Computed values

r²SCAN on HSE06 geometries predicts that the complex formed by a C interstitial and a substitutional C atom (Cᵢ–C_Si) in diamond cubic silicon in Fd-3m, No. 227 (charge 0, spin 1, about D2d symmetry, nucleus: Si with 1 C at 1.90 Å and 3 Si at 2.35 to 2.43 Å, 1.9 Å from the atom with the most spin, mean of 4 alike) (remark: the isotropic part lacks core polarization) has an isotropic hyperfine constant a(²⁹Si) of -42.8 MHz and a ²⁹Si dipolar hyperfine coupling T (A∥ = a_iso + 2T) of -2.80 MHz.

DFT-HSE06 gives the complex formed by a N interstitial and a H interstitial (Nᵢ–Hᵢ) in 4H-silicon carbide (4H polytype, charge +1, spin 1/2, about Cs symmetry, nucleus: Si with 1 N at 1.77 Å and 3 C at 1.82 to 1.88 Å, 1.77 Å from the atom with the most spin) (remark: the isotropic part lacks core polarization) an isotropic hyperfine constant a(²⁹Si) of 13.9 MHz and a ²⁹Si dipolar hyperfine coupling T (A∥ = a_iso + 2T) of -0.26 MHz.